DFT results

Crystal	Symmetry	System	Functional	Remark	Result	lab value
Ca3Au2Zn9	C2/m	neutral Au interstitial, 28-atom cell	DFT-HSE06	-	electronic density of states near the Fermi level (within about 0.4 eV) 0.291 states/eV per atom	-
Ca₂Cu₃Zn	P6₃/mmc	(101̄0) surface plane, d_slab = 13.8 Å	DFT-HSE06	-	E_vac − EF 2.55 eV	-
GaSn₂Sb	I4̄2d	-	DFT-PBEsol	-	softest optical mode frequency at q = 0 (negative if unstable) 38.92 1/cm	-
Y₂ScRh₃	P4/mmm	-	PBEsol+DMFT	-	max. long-lived d moment (PM state) 0.070 Bohr magnetons; largest instantaneous d-electron local moment 1.182 Bohr magnetons; quasiparticle mass renormalization 1.082	-
PtCu₃	I4/mmm	(1 0 0) surface plane, d_slab = 3.7 Å	DFT (LDA)	-	computed band gap 0.00 eV	bulk PtCu3 (disordered fcc (A1), Fm-3m): band gap 0 eV (metallic, no gap)
V₃Cr₅	P4/mmm	(1 1 0) surface plane, d_slab = 4.0 Å	HISS	doubtful: it includes the strain energy of another functional's geometry	E_surf 3.61 J/m²	-
AcSCl	F4̄3m	(1 1 0) surface plane, d_slab = 7.4 Å	DFT-PBEsol	-	computed band gap 2.98 eV	-
CoGe₂	I4/mcm	(1 0 1) surface plane, d_slab = 9.4 Å	MS-PBEl	-	E_vac − EF 4.53 eV	-
SrInClBr₂	P2₁/m	-	PET-OMAD-S (machine-learned potential)	-	softest optical mode frequency at q = 0 (negative if unstable) 27.53 1/cm	-
Y₂CrCo₂Al	C2/m	-	PET-OMat-S (machine-learned potential)	doubtful: the cell and its end members may not have kept one structure	E_mix (ref. Y₂Cr₃Al and Y₂Co₃Al, both R3̄m) 15.46 meV/atom	-
VNbO₄	Pbcn	(0 1 0) surface plane, d_slab = 11.5 Å	DFT-HSE06	doubtful: it includes the strain energy of another functional's geometry	E_surf 1.14 J/m²	-
Ti₃SnH	Pm3̄m	-	BEEF-vdW	-	electronic density of states near the Fermi level (within about 0.4 eV) 1.062 states/eV per atom	-
Ca₂Mg₃Au₂Ga	Cm	(0 1 0) surface plane, d_slab = 10.9 Å	DFT-PBEsol	-	E_surf 0.95 J/m²	-
Cd2HgZn3Se6	P3m1	-	mBEEF	doubtful: it includes the strain energy of another functional's geometry	ΔEf -0.60 eV/atom	-
Mo7Ag	C2/m	Li substituting for Ag, 1 in 4	r²SCAN+SOC	doubtful: it includes the strain energy of another functional's geometry	ΔE_sub -0.56 eV	-
CmPd₃	Pm3̄m	(1 1 1) surface plane, d_slab = 7.1 Å	DFT-HSE06	not the ground state	E_vac − EF 3.91 eV	-
Hf₄PdGa	P4/mcc	Ag atom occupying a Pd lattice site, sublattice concentration 1/4	PET-OMat-S (machine-learned potential)	-	ΔE_sub 1.72 eV	-
Al5NAs4	Cm	(010) surface, 3.8 Å film	vdW-DF3-opt2	-	ionization energy 5.73 eV	-
CaCuAs	P-6m2	neutral O interstitial, 24-atom cell	DFT-PBEsol	-	electronic density of states near the Fermi level (within about 0.4 eV) 0.261 states/eV per atom	-
RuIr₃	C2/m	neutral Ru on the Ir site (site 3 of 3), Ir-rich limit, 32-atom supercell	r²SCAN+D3(BJ)-ATM+SOC	doubtful: it includes the strain energy of another functional's geometry	E_f 0.16 eV	-
Sr₂Ag₃InGa₄	P4̄m2	-	HLE17	-	electronic density of states near the Fermi level (within about 0.4 eV) 0.487 states/eV per atom	-
FeCoNiAl	F4̄3m	neutral Al on the Fe site, 32 atoms per supercell, pure elements as reference	MACE-MPA-0 (machine-learned potential)	-	E_f -0.95 eV	-
La6IrRhO14	C2/m	-	DFT-r2SCAN	-	computed band gap 0.00 eV	-
CoNiCu	P4/nmm	(1 0 0) surface plane, d_slab = 3.7 Å	DFT-PBEsol	-	net magnetic moment μ 0.80 μB/atom	-